At the r2SCAN meta-GGA level, orthorhombic Ra-Hg-Sn compound Ra2HgSn (Pmma, No. 51) shows a theoretical density of 7.49 g/cm^3, a decomposition energy (negative if stable) of 89 meV atom⁻¹, an atomisation energy per atom of 2.22 eV atom⁻¹ and a N(EF) of 0.68 per eV per atom.

At the r2SCAN meta-GGA level, LiSr4CeZn4P7 (R3m) shows an E_form of -1.0 eV atom⁻¹.

At the r2SCAN meta-GGA level, GdNb3O6 (P6322) (remark: the magnetic order is undecided) shows a largest atom-resolved magnetic moment of 6.86 Bohr magnetons, a μ0M of 0.63 T and an energy by which FM order is favored over the best competing order of 0.0 meV per magnetic atom.

At the r2SCAN meta-GGA level, hexagonal magnesium oxide (MgO2) (P-6m2, No. 187) shows a V/N of 10 Å³ per atom.

According to r2SCAN+U+rVV10, delafossite CuGaO2 (R-3m, No. 166) has a theoretical density of 6.34 g/cm^3 and a decomposition energy (negative if stable) of -33 meV atom⁻¹. When it is measured, the density is 6.034 g/cm³ (X-ray).

According to r2SCAN meta-GGA, half-Heusler ThPtSn (temperature: 300) has a phonon thermal conductivity along the c axis at room temperature from r2SCAN Boltzmann transport calculations of 4.10 W/(m·K).

According to r2SCAN meta-GGA, tetragonal nickel beryllium silicide (NiBeSi) (P4/nmm, No. 129) has an E_form of -0.1 eV atom⁻¹.

According to r2SCAN+rVV10, orthorhombic Pb2SiS4 (Fddd, No. 70) has a net spin moment of 0.0 Bohr magnetons per atom.

At the derived from Boltzmann transport at a constant relaxation time (r2SCAN's bands fitted to HSE06's, with spin-orbit coupling), and from Boltzmann transport with scattering in proportion to the density of states (r2SCAN's bands fitted to HSE06's, with spin-orbit coupling) level, rhombohedral GeAs3 (R-3m, No. 166) (temperature: 300, bands: hse06) shows a S (undoped, T = 300 K, consensus of the CRTA and DOS scattering models) of 0.0 μV/K.

According to r2SCAN meta-GGA, triclinic Hf2Ti3GeO12 (P-1, No. 2) has an E_form of -3.2 eV atom⁻¹.

According to r2SCAN+rVV10, tetragonal mercury zinc selenide (HgZn2Se3) (I-4m2, No. 119) has a bulk modulus of 63 GPa.

At the r2SCAN, with independent particles level, SnTaS2 (R-3m) shows an optical constant k of the film at 248 nm of 1.36 and a thin-film refractive index (n) at λ = 248 nm of 2.33.